Ta-Pd compound TaPd (space group P4/nmm), crystal structure from r2SCAN / LAK + Boltzmann transport with a constant mean free path (remark: the same calculation in r2SCAN missed its lab check; a component's sign depends on the scattering that is assumed; so anisotropic that a polycrystal's value can lie far from the mean) / ordinary Hall effect (OHE) coefficient in a weak a-axis magnetic field at 295 K (negative for electrons) 1.28 ×10⁻¹⁰ m³/C / normal Hall coefficient at 295 K in a weak magnetic field parallel to c (negative for n-type conduction) 0.089 ×10⁻¹⁰ m³/C / ordinary Hall coefficient R0 in the weak-field limit at 295 K, averaged over directions (negative for electron-like carriers) 0.883 ×10⁻¹⁰ m³/C
nickel subsulfide (Ni3S2) (space group R32), crystal structure from r2SCAN / LAK + Boltzmann transport with a constant mean free path (remark: the same calculation in r2SCAN missed its lab check) / ordinary Hall effect (OHE) coefficient in a weak a-axis magnetic field at 295 K (negative for electrons) -0.863 ×10⁻¹⁰ m³/C / normal Hall coefficient at 295 K in a weak magnetic field parallel to c (negative for n-type conduction) -1.42 ×10⁻¹⁰ m³/C / ordinary Hall coefficient R0 in the weak-field limit at 295 K, averaged over directions (negative for electron-like carriers) -1.05 ×10⁻¹⁰ m³/C
Lu-Pt compound Lu3Pt4 (space group R-3), crystal structure from r2SCAN / LAK + Boltzmann transport with a constant mean free path (remark: the same calculation in r2SCAN missed its lab check; the mean Hall coefficient's sign depends on the scattering that is assumed) / ordinary Hall effect (OHE) coefficient in a weak a-axis magnetic field at 295 K (negative for electrons) 2.75 ×10⁻¹⁰ m³/C / normal Hall coefficient at 295 K in a weak magnetic field parallel to c (negative for n-type conduction) -2.29 ×10⁻¹⁰ m³/C / ordinary Hall coefficient R0 in the weak-field limit at 295 K, averaged over directions (negative for electron-like carriers) 1.07 ×10⁻¹⁰ m³/C
CsCl-type LaIn (space group Pm-3m) / RPBE + Boltzmann transport with electron-phonon scattering (remark: the same calculation in r2SCAN missed its lab check on Hall coefficients for a constant mean free path; the lattice has imaginary phonons at 295 K in one or more functionals) / ordinary RH (295 K, B → 0) -11.0 ×10⁻¹⁰ m³/C / phonon-limited Hall mobility μH at 295 K 27 cm² V⁻¹ s⁻¹
FeSi-type ZrSb, crystal structure from r2SCAN / LAK + Boltzmann transport with a constant mean free path (remark: the same calculation in r2SCAN missed its lab check; the mean Hall coefficient's sign depends on the scattering that is assumed) / ordinary RH (295 K, B → 0) 0.965 ×10⁻¹⁰ m³/C
Ca-Pb compound CaPb3 (space group Pm-3m), crystal structure from r2SCAN / LAK + Boltzmann transport with a constant relaxation time (remark: the same calculation in r2SCAN missed its lab check on Hall coefficients for a constant mean free path; the lattice has imaginary phonons at 295 K in one or more functionals) / ordinary RH (295 K, B → 0) -8.78 ×10⁻¹⁰ m³/C
Ca3Ni7B2 (calcium nickel boride) (space group R-3m), crystal structure from r2SCAN / HSE06 + Boltzmann transport with a constant mean free path (remark: the same calculation in r2SCAN missed its lab check; so anisotropic that a polycrystal's value can lie far from the mean) / ordinary Hall effect (OHE) coefficient in a weak a-axis magnetic field at 295 K (negative for electrons) -23.2 ×10⁻¹⁰ m³/C / normal Hall coefficient at 295 K in a weak magnetic field parallel to c (negative for n-type conduction) -13.6 ×10⁻¹⁰ m³/C / ordinary Hall coefficient R0 in the weak-field limit at 295 K, averaged over directions (negative for electron-like carriers) -20.0 ×10⁻¹⁰ m³/C
gallium (Ga) (space group Cmcm), r2SCAN-relaxed structure, a < c < b / LAK + Boltzmann transport with a constant mean free path (remark: the same calculation in r2SCAN missed its lab check; the lattice has imaginary phonons at 295 K in one or more functionals; the mean Hall coefficient's sign depends on the scattering that is assumed) / ordinary Hall effect (OHE) coefficient in a weak a-axis magnetic field at 295 K (negative for electrons) 0.061 ×10⁻¹⁰ m³/C / 295 K ordinary Hall coeff. (low field, B along b, − for electrons, + for holes) 0.217 ×10⁻¹⁰ m³/C / normal Hall coefficient at 295 K in a weak magnetic field parallel to c (negative for n-type conduction) -0.306 ×10⁻¹⁰ m³/C / ordinary Hall coefficient R0 in the weak-field limit at 295 K, averaged over directions (negative for electron-like carriers) -0.009 ×10⁻¹⁰ m³/C
B2 TlMg (space group Pm-3m), crystal structure from r2SCAN / r2SCAN + Boltzmann transport with a constant relaxation time (remark: this method missed its lab check on Hall coefficients for a constant mean free path) / ordinary RH (295 K, B → 0) -0.428 ×10⁻¹⁰ m³/C
Zr-Al-Sn compound Zr5AlSn3 (space group P63/mcm), crystal structure from r2SCAN / r2SCAN with spin–orbit coupling + Boltzmann transport with a constant relaxation time (remark: the same calculation in r2SCAN missed its lab check on Hall coefficients for a constant mean free path; so anisotropic that a polycrystal's value can lie far from the mean) / ordinary Hall effect (OHE) coefficient in a weak a-axis magnetic field at 295 K (negative for electrons) -0.275 ×10⁻¹⁰ m³/C / normal Hall coefficient at 295 K in a weak magnetic field parallel to c (negative for n-type conduction) 10.1 ×10⁻¹⁰ m³/C / ordinary Hall coefficient R0 in the weak-field limit at 295 K, averaged over directions (negative for electron-like carriers) 3.17 ×10⁻¹⁰ m³/C
LiIr3 (space group Imm2), r2SCAN structure, axes a < c < b / HSE06 + Boltzmann transport with a constant relaxation time (remark: the same calculation in r2SCAN missed its lab check on Hall coefficients for a constant mean free path) / ordinary Hall effect (OHE) coefficient in a weak a-axis magnetic field at 295 K (negative for electrons) 2.01 ×10⁻¹⁰ m³/C / 295 K ordinary Hall coeff. (low field, B along b, − for electrons, + for holes) 0.474 ×10⁻¹⁰ m³/C / normal Hall coefficient at 295 K in a weak magnetic field parallel to c (negative for n-type conduction) 1.94 ×10⁻¹⁰ m³/C / ordinary Hall coefficient R0 in the weak-field limit at 295 K, averaged over directions (negative for electron-like carriers) 1.48 ×10⁻¹⁰ m³/C
BaGaGe (barium gallium germanide) (space group P63/mmc), crystal structure from r2SCAN / PBEsol + Boltzmann transport with a constant mean free path (remark: the same calculation in r2SCAN missed its lab check; a component's sign depends on the scattering that is assumed) / ordinary Hall effect (OHE) coefficient in a weak a-axis magnetic field at 295 K (negative for electrons) -0.427 ×10⁻¹⁰ m³/C / normal Hall coefficient at 295 K in a weak magnetic field parallel to c (negative for n-type conduction) -6.55 ×10⁻¹⁰ m³/C / ordinary Hall coefficient R0 in the weak-field limit at 295 K, averaged over directions (negative for electron-like carriers) -2.47 ×10⁻¹⁰ m³/C
D022 Ni3Nb, crystal structure from r2SCAN / HSE06 + Boltzmann transport with a constant relaxation time (remark: the same calculation in r2SCAN missed its lab check on Hall coefficients for a constant mean free path) / ordinary Hall effect (OHE) coefficient in a weak a-axis magnetic field at 295 K (negative for electrons) 1.04 ×10⁻¹⁰ m³/C / normal Hall coefficient at 295 K in a weak magnetic field parallel to c (negative for n-type conduction) 2.56 ×10⁻¹⁰ m³/C / ordinary Hall coefficient R0 in the weak-field limit at 295 K, averaged over directions (negative for electron-like carriers) 1.55 ×10⁻¹⁰ m³/C
ditungsten boride (W2B) (space group I4/mcm), crystal structure from r2SCAN / PBEsol + Boltzmann transport with a constant relaxation time (remark: the same calculation in r2SCAN missed its lab check on Hall coefficients for a constant mean free path; the lattice has imaginary phonons at 295 K in one or more functionals) / ordinary Hall effect (OHE) coefficient in a weak a-axis magnetic field at 295 K (negative for electrons) -2.54 ×10⁻¹⁰ m³/C / normal Hall coefficient at 295 K in a weak magnetic field parallel to c (negative for n-type conduction) -1.73 ×10⁻¹⁰ m³/C / ordinary Hall coefficient R0 in the weak-field limit at 295 K, averaged over directions (negative for electron-like carriers) -2.27 ×10⁻¹⁰ m³/C
Pd-Tl compound Pd2Tl (space group Pnma), relaxed using the r2SCAN functional, b the shortest axis and c the longest / r2SCAN + Boltzmann transport with a constant relaxation time (remark: this method missed its lab check on Hall coefficients for a constant mean free path; so anisotropic that a polycrystal's value can lie far from the mean) / ordinary Hall effect (OHE) coefficient in a weak a-axis magnetic field at 295 K (negative for electrons) 0.023 ×10⁻¹⁰ m³/C / 295 K ordinary Hall coeff. (low field, B along b, − for electrons, + for holes) -1.96 ×10⁻¹⁰ m³/C / normal Hall coefficient at 295 K in a weak magnetic field parallel to c (negative for n-type conduction) 3.06 ×10⁻¹⁰ m³/C / ordinary Hall coefficient R0 in the weak-field limit at 295 K, averaged over directions (negative for electron-like carriers) 0.376 ×10⁻¹⁰ m³/C
KAu4Sn6 (space group Fddd), r2SCAN structure, axes a < b < c / r2SCAN + Boltzmann transport with a constant mean free path (remark: this method missed its lab check; so anisotropic that a polycrystal's value can lie far from the mean) / ordinary Hall effect (OHE) coefficient in a weak a-axis magnetic field at 295 K (negative for electrons) 10.7 ×10⁻¹⁰ m³/C / 295 K ordinary Hall coeff. (low field, B along b, − for electrons, + for holes) 4.20 ×10⁻¹⁰ m³/C / normal Hall coefficient at 295 K in a weak magnetic field parallel to c (negative for n-type conduction) 5.93 ×10⁻¹⁰ m³/C / ordinary Hall coefficient R0 in the weak-field limit at 295 K, averaged over directions (negative for electron-like carriers) 6.93 ×10⁻¹⁰ m³/C
Cu3Au-type InMg3, crystal structure from r2SCAN / PBEsol + Boltzmann transport with a constant relaxation time (remark: the same calculation in r2SCAN missed its lab check on Hall coefficients for a constant mean free path; the mean Hall coefficient's sign depends on the scattering that is assumed) / ordinary RH (295 K, B → 0) 0.039 ×10⁻¹⁰ m³/C
Ni3AuSi6 (space group R-3m), r2SCAN structure / r2SCAN + Boltzmann transport with a constant mean free path (remark: this method missed its lab check; so anisotropic that a polycrystal's value can lie far from the mean) / ordinary Hall effect (OHE) coefficient in a weak a-axis magnetic field at 295 K (negative for electrons) 2.24 ×10⁻¹⁰ m³/C / normal Hall coefficient at 295 K in a weak magnetic field parallel to c (negative for n-type conduction) 2.27 ×10⁻¹⁰ m³/C / ordinary Hall coefficient R0 in the weak-field limit at 295 K, averaged over directions (negative for electron-like carriers) 2.25 ×10⁻¹⁰ m³/C
WP2 (space group C2/m), r2SCAN structure, axes b < c < a / LAK + Boltzmann transport with a constant mean free path (remark: the same calculation in r2SCAN missed its lab check; a component's sign depends on the scattering that is assumed; so anisotropic that a polycrystal's value can lie far from the mean) / ordinary Hall coefficient R0 in the weak-field limit at 295 K, averaged over directions (negative for electron-like carriers) -3.06 ×10⁻¹⁰ m³/C
Li2PtSb (lithium platinum antimonide) (space group F-43m), crystal structure from r2SCAN / r2SCAN with spin–orbit coupling + Boltzmann transport with a constant mean free path (remark: the same calculation in r2SCAN missed its lab check) / ordinary RH (295 K, B → 0) 2.80 ×10⁻¹⁰ m³/C
L12 Pt3Ag (space group Pm-3m), r2SCAN structure / PBEsol + Boltzmann transport with a constant mean free path (remark: the same calculation in r2SCAN missed its lab check) / ordinary RH (295 K, B → 0) -0.671 ×10⁻¹⁰ m³/C
lacunar spinel Nb4GaS8, crystal structure from r2SCAN / r2SCAN + Boltzmann transport with a constant mean free path (remark: this method missed its lab check) / ordinary RH (295 K, B → 0) -9.33 ×10⁻¹⁰ m³/C
Ir3Ge7 (iridium germanide) (space group Im-3m), crystal structure from r2SCAN / PBEsol + Boltzmann transport with a constant mean free path (remark: the same calculation in r2SCAN missed its lab check) / ordinary RH (295 K, B → 0) 64.7 ×10⁻¹⁰ m³/C
LiZnGe (lithium zinc germanide) (space group P-6m2), crystal structure from r2SCAN / r2SCAN with spin–orbit coupling + Boltzmann transport with a constant relaxation time (remark: the same calculation in r2SCAN missed its lab check on Hall coefficients for a constant mean free path; so anisotropic that a polycrystal's value can lie far from the mean) / ordinary Hall effect (OHE) coefficient in a weak a-axis magnetic field at 295 K (negative for electrons) 6.84 ×10⁻¹⁰ m³/C / normal Hall coefficient at 295 K in a weak magnetic field parallel to c (negative for n-type conduction) 4.21 ×10⁻¹⁰ m³/C / ordinary Hall coefficient R0 in the weak-field limit at 295 K, averaged over directions (negative for electron-like carriers) 5.96 ×10⁻¹⁰ m³/C